{"compound": "a-GaZnO (Ga:Zn = 5:1)", "system": "Ga atom (neighbours O at 1.85, 1.87, 1.87 and 1.91 Å; H at 2.02 Å; nearest metal Ga at 3.07 Å; 2.02 Å from the defect) at interstitial H (charge 0; as H on metal; nearest metals Ga at 2.0 Å, Ga at 2.4 Å, Ga at 2.9 Å, Ga at 3.0 Å and Ga at 3.0 Å)", "method": "r²SCAN", "remark": "a learned potential made the glass; this form is never the stable one in HSE06", "s-projected atomic spin population (PAW sphere) [electrons]": -0.003, "atomic p spin population (PAW sphere) [electrons]": 0.005, "d-projected spin population within the atomic PAW sphere [electrons]": 0.017}
{"compound": "the aqueous half-reaction [VO(OH)(H2O)4]⁺ + H⁺ + e⁻ ⇌ [V(OH)2(H2O)4]⁺", "method": "PBE0-D3(BJ)/SMD//B3LYP-D4 with 12 explicit outer waters", "remark": "the method's mean absolute error on like measurements is 0.19 V", "standard potential E° vs. SHE [V]": 0.54}
{"compound": "HNMe2 adsorbed on Mo(110), with half a layer of O in threefold hollows (2×1)", "system": "coverage 0.89 per nm², intact", "method": "vdW-DF2", "remark": "not checked against measurements", "E_ads (negative for stable adsorption) [eV]": -1.05}
{"compound": "the gas-phase dissociative ionization e⁻ + SbHCl → SbH⁺ + Cl + 2 e⁻", "method": "B2GP-PLYP-D3(BJ)//ωB97X-D3(BJ)", "remark": "not checked against measurements", "thermochemical threshold E_th(0 K) [eV]": 11.67}
{"compound": "cleavage of the AsBr2–F bond in gas-phase AsFBr2", "method": "B2GP-PLYP-D3(BJ)//ωB97X-D3(BJ)", "remark": "not checked against measurements", "BDE at 0 K [eV]": 4.37}
{"compound": "a-InZnO (In:Zn = 1:1)", "system": "In atom (bonded to 6 O; 2.68 Å from the defect) at interstitial H (charge -1; as a hydroxyl; nearest metals Zn at 2.2 Å, Zn at 2.4 Å, In at 2.6 Å, In at 2.6 Å and In at 2.7 Å)", "method": "LAK on r2SCAN geometries", "remark": "such values missed their lab check, which had only other elements; a learned potential made the glass; metals trap two of the electrons, and in HSE06 such forms are almost never as stable as charge +1; includes a lasting rearrangement of the glass", "QCC C_Q for In-115 [MHz]": 217}
{"compound": "β-Si3N4(0001) surface with 6.0 NH2 and 6.0 NH groups per nm²", "system": "N atom (in Cl4H5HfN3Ta; bonded to H, Ta and Hf) of the adsorbed product of the step Hf-N-H* + TaCl5 → Hf-N-TaCl4* + HCl (earlier: HfCl4 binds at N-H and loses Cl as HCl, then NH3 replaces the grafted group's Cl with NH2, releasing HCl (three times)), adsorbate coverage of 0.67 per nm²", "method": "PBEsol ΔSCF on r2SCAN+rVV10 geometries", "remark": "its lab check passed, but had no case like this; the product may have lower forms", "N 1s XPS binding energy referred to the vacuum level of the surface before adsorption and calibrated to a single measured peak [eV]": 400.08, "N 1s core-level shift with respect to the substrate line [eV]": -0.47}
{"compound": "third transition state in the aqueous cleavage of the In-O bond of [In(OH)3-OSi(OH)3]⁻ (a cluster model of a silicate of In) by HF2⁻", "system": "3 further explicit waters, etchant at 1 mol/L, a path on which the metal first binds the new group; at this point: 2 H transfers", "method": "ωB97M-V/SMD//B3LYP-D4", "remark": "continuum solvation is poor at so high a charge", "Wiberg bond index of the In–O bond to the leaving group": 0.23, "IAO partial charge of the central In [e]": 1.56, "charge of the departing O atom in the intrinsic atomic orbital basis [e]": -0.92}
{"compound": "gas-phase dissociative ionization e⁻ + ZnEt2(py) → ZnEt2 + pyridine⁺ + 2 e⁻", "system": "py: pyridine", "method": "r2SCAN-D4//ωB97X-D3(BJ)", "remark": "not checked against measurements", "thermochemical threshold E_th(0 K) [eV]": 9.25}
{"compound": "gas-phase reaction Al(iPr-amd)(C2H5)2 → Al(CH3CH(CH3)NC(CH2)NCH(CH3)CH3)(C2H5) + C2H6", "system": "iPr-amd: N,N'-diisopropylacetamidinate", "method": "ωB97M-V//PBE0-D3(BJ)", "remark": "this method missed its lab check on main-group barriers", "activation enthalpy at 298 K (one step) [kJ mol⁻¹]": 253.6}
{"compound": "HfO2:Ca,Nb (3.12 and 6.25 cat%, respectively) in the monoclinic P21/c phase", "system": "zero pressure, one Hf29Nb2CaO64 SQS", "method": "HSE", "remark": "not checked against measurements", "minimum pseudocubic lattice parameter [Å]": 5.125, "b_pc (a_pc ≤ b_pc ≤ c_pc) [Å]": 5.174, "max(a_pc, b_pc, c_pc) [Å]": 5.302}
{"compound": "aqueous cleavage of the Si-Si bond of SiH(NH2)2-SiH3 (a cluster model of silicon-rich nitride) by OH⁻", "system": "microsolvated by 3 extra waters, 1 mol/L etchant, associative route", "method": "PBE0-D3(BJ)/SMD//B3LYP-D4", "remark": "this method missed its lab check", "free energy of activation ΔG_act (25 °C, max. rise from reactants or any prior minimum) [kJ mol⁻¹]": 46.0, "log10 k (Eyring, per bond, k in s⁻¹, 25 °C, 1 M etchant)": 4.7}
{"compound": "alpha-aluminium oxide", "space_group": "R-3c, rhombohedral", "system": "Ga_Al-C_O associate, charge -2, atom: Ga with 1 C at 1.86 Å and 5 O at 1.90 to 2.26 Å, part of the defect", "method": "r²SCAN", "ground-state partial charge on gallium from Bader analysis [e]": 1.70}
{"compound": "clean bixbyite In2O3(111) surface", "system": "surface In atom (bonded to 5 O, and to O of the adsorbate; 1.3 Å below the adsorbate-free surface's top heavy atom; one of 2 alike) beside reacted MoO2Cl2 (split into ClMoO2 (on In and O) and Cl (on In)), adsorbate coverage of 0.56 per nm²", "method": "HSE06 ΔSCF on r2SCAN+rVV10 geometries", "remark": "its lab check passed, but had no case like this; its calibration, in a metal, may not carry over; other products may be lower", "In 3d5/2 XPS binding energy referred to the vacuum level of the surface before adsorption and calibrated to a single measured peak [eV]": 449.49}
{"compound": "a-InGaZnO4 at a low density of 5.53 g/cm³", "system": "O atom (bonded to 1 In, 1 Ga and 2 Zn; 3.52 Å from the defect) at an O vacancy holding one H (charge -1; as H on metal; the missing O was bonded to 2 In, 1 Ga and 1 Zn; nearest metals Zn at 1.6 Å, In at 2.0 Å, In at 2.7 Å, Ga at 3.3 Å and Zn at 3.4 Å)", "method": "r²SCAN", "remark": "not checked against measurements; a learned potential made the glass; metals trap two of the electrons, and in HSE06 such forms are almost never as stable as charge +1; includes a lasting rearrangement of the glass; without the cell's charged background, about 0.2 eV higher per unit of positive charge; with the core hole its sign may differ", "initial-state O 1s core-level binding energy shift relative to the O average in the defect-free film [eV]": 0.15, "initial-state ΔBE(O 1s) vs. the same atom without the defect [eV]": 0.10}
{"compound": "an extra Ru atom in amorphous Ta4N", "system": "relaxed from the largest voids, mean over sites", "method": "r²SCAN", "remark": "a learned potential made the glass", "Ru Bader charge in the transition state for the lowest-barrier migration hop [e]": -1.34, "Bader volume of Ru at the saddle point of the lowest-barrier hop [Å3]": 20.0, "local magnetic moment of Ru at the transition state of the lowest-barrier jump [μ_B]": 0.0, "nearest-neighbor distance of Ru at the saddle point of the lowest-barrier hop [Å]": 2.37}
{"compound": "the gas-phase ligand exchange Ru(C2H5)Cp(CO)2 + AlH3 → RuH(C2H5)(CO)2 + AlH2Cp", "method": "ωB97X-D3(BJ) (ωB97X-V for some structures)", "molar reaction entropy Δ_rS at T = 298 K and p = 1 bar [J/(mol K)]": 46.2, "zero-point vibrational energy contribution to the heat of reaction [kJ mol⁻¹]": -0.1}
{"compound": "CCHCC adsorbed on W(110)", "method": "rev-vdW-DF2", "minimum bond length from adsorbed-species carbon to surface tungsten [Å]": 2.06, "max. C-C bond length (adsorbate) [Å]": 1.46, "carbon–hydrogen bond length in the adsorbate [Å]": 1.10}
{"compound": "bare, unpassivated (001) surface of the C54 polymorph of TiSi2", "system": "surface Ti atom (bonded to H and 8 Si, and to B of the adsorbate; level with the adsorbate-free surface's top heavy atom) beside reacted B2H6 (rearranged), adsorbate coverage of 0.64 per nm²", "method": "r2SCAN on r2SCAN+rVV10 geometries", "remark": "the thin slab distorts; the surface is metastable, as it has a lower form; other products may be lower", "Bader effective charge of titanium in the ground state [e]": 1.29, "Ti Bader charge (core-hole state, incl. hole charge) [e]": 0.89}
{"compound": "gaseous B(OEt)⁻", "system": "doublet, in loosely held pieces, anion of: ethoxoboron", "method": "ωB97X-D3(BJ)", "B–O interatomic distance [Å]": 1.238}
{"compound": "isolated As⁰–Tc⁰ atom pair", "system": "lowest-energy electronic solution found, vs. two non-interacting atoms", "method": "scalar-relativistic CCSD(T)", "remark": "not checked against measurements", "pair potential V(r) at r = 1 Å [eV]": 161.4, "pair potential V(r) at r = 1.1 Å [eV]": 103.1, "pair potential V(r) at r = 1.3 Å [eV]": 41.08, "pair potential V(r) at r = 1.4 Å [eV]": 25.16, "pair potential V(r) at r = 1.5 Å [eV]": 14.65, "pair potential V(r) at r = 1.6 Å [eV]": 7.863}
{"compound": "otherwise hydrogen-covered silicon (110) face", "system": "band of the rock of GeH3 bonded to Ge (2 modes per cell) at the reacting site before the step GeH3* → GeH* + H2(g) (at two bonded surface atoms (Ge-GeH3 and Ge-H)), supercell cross-section 1.3 nm²", "method": "GGA-PBEsol", "remark": "not checked against measurements; rough, from few k-points", "infrared band strength per cell, summed over the two in-plane axes [km/mol]": 0.5}
{"compound": "surface reaction COH_ads → OH_ads + C_ads at the Si-terminated (10-12) surface of TaSi2", "method": "RPBE//rev-vdW-DF2", "intrinsic activation energy of the surface step, from the adsorbed reactant [eV]": 0.69}
{"compound": "rock salt-type AlN:B (8.33% of cations)", "system": "zero pressure, one Al44B4N48 SQS", "method": "r2SCAN+rVV10", "remark": "this method missed its lab check", "energy relative to the wurtzite phase [meV per formula unit]": 388.7}
{"compound": "NH2NH on Rh(111) in the presence of preadsorbed acac (1.9 ligands/nm²)", "system": "1.57 nm² cell, acac: acetylacetonate", "method": "rev-vdW-DF2", "minimum bond length from adsorbed-species nitrogen to surface rhodium [Å]": 2.05, "r_max(N–H), adsorbate-internal bonds [Å]": 1.05, "nitrogen–nitrogen bond length in the adsorbate [Å]": 1.44}
{"compound": "association complex formed by MoO2Br2 and AlI3 in the gas phase before they exchange ligands to yield MoO2BrI and AlBrI2", "system": "singlet spin state", "method": "ωB97X-D3(BJ)", "molar entropy at 298 K and 1 bar referenced to the isolated reactants [J/(mol K)]": -179.9, "length of the additional O-Al bond between the two reactants [Å]": 1.86, "Mayer bond index of the additional O–Al bond joining the two reactants": 0.64, "Hirshfeld charge of the first reactant fragment [e]": 0.16}
{"compound": "the CsCl-type NiAl(110) / 7 atomic planes of N-terminated rock-salt TaN(111) / CsCl-type NiAl(110) junction", "system": "listed from the bottom up, matched at 8:11:8 surface cells, strained by up to 2.4%, each crystal's close-packed rows turned from the last one's by 8° then 8°", "method": "GGA-PBEsol", "remark": "the same calculation in r2SCAN missed its lab check; an idealized interface; a lower structure may exist", "W_ad between TaN and the overlying NiAl [J/m2]": 1.60}
{"compound": "the gas-phase reaction InMe2(acac) → InMe(acac) + Me", "system": "acac: acetylacetonato", "method": "PBE0-D3(BJ)", "d(In-C) to the leaving ligand in the reactant [Å]": 2.140, "total Wiberg-Mayer bond index to the leaving ligand": 0.85, "relaxed force constant of the cleaved bond, before cleavage [N/m]": 199, "sum of Bader atomic charges over the leaving ligand in the reactant [e]": -0.38, "electronic bond dissociation energy without fragment relaxation [kJ mol⁻¹]": 315}
{"compound": "IM2 along the aqueous-phase pathway for Si–N bond breaking by the HF2⁻ anion in the Si(NH2)2F-NHSiH3 cluster model of silicon nitride", "system": "6 further explicit waters, etchant at 1 mol/L, associative path; at this point: adduct", "method": "B3LYP-D4/C-PCM", "Si(central)–N(leaving) bond length [Å]": 1.765}
{"compound": "charge-compensated Gd-doped tetragonal ZrO2 (P42/nmc) with Gd on 6.25% of cation sites and vacancies on 1.56% of O sites", "system": "film constrained in plane to the (001) net of the polar phase, biaxially strained by -2%, own lowest-energy orientation, alloy modeled by one Zr30Gd2O63 SQS", "method": "LDA", "remark": "the same calculation in r2SCAN+rVV10 missed its lab check", "energy relative to the polar o-phase (Pca2_1) film [meV per formula unit]": -37.6}
{"compound": "wurtzite aluminium nitride", "system": "Ge_N defect, charge +2, spin 3/2, about C3v symmetry, nucleus: Al with 4 N at 1.86 to 1.90 Å, 4.9 Å from the atom with the most spin, mean of 6 alike", "method": "PBEsol on HSE06 geometries", "quadrupole coupling constant C_Q(²⁷Al) [MHz]": -3.67, "spin density integrated over the atom's Voronoi cell [electrons]": 0.007}
{"compound": "ZrO2 (polar orthorhombic, No. 29) doped with Gd and Nb on 12.5% and 12.5% of the cation sites respectively", "system": "zero pressure, one Zr24Gd4Nb4O64 SQS", "method": "r2SCAN+rVV10", "mean net Bader charge of Gd [e]": 2.21, "mean net Bader charge of Zr [e]": 2.69, "mean net Bader charge of Nb [e]": 2.87, "mean net Bader charge of O [e]": -1.33}